Simulation summary

formula, space group, case, functional, remark, result
monoclinic ZnPdBaAs2, C2/m, (001) plane strained biaxially by +2.4%, DFT (PBE), -, DOS within ~0.2 eV of E_F 0.487 states/eV per atom; strain energy 7.961 meV per atom; average of the two in-plane principal stresses (tension taken as positive) 2.401 GPa
rhombohedral Cr2GaCuSe6, R3, uniaxial [0001] strain of +1%, DFT-LDA, -, DOS within ~0.2 eV of E_F 0.346 states/eV per atom; spin polarization ratio near the Fermi energy 49.85 %; largest local magnetic moment (spin contribution) 2.304 μ_B
Ti2Te3S, -, "two-dimensional structure, both in-plane lattice constants changed by +3%", DFT (PBEsol), doubtful, DOS within ~0.2 eV of E_F 0.515 states/eV per atom
BaNi2PAs, P4mm, -, DFT (PBE), -, DOS within ~0.2 eV of E_F 0.788 states/eV per atom; spin polarization ratio near the Fermi energy -44.55 %; largest local magnetic moment (spin contribution) 0.218 μ_B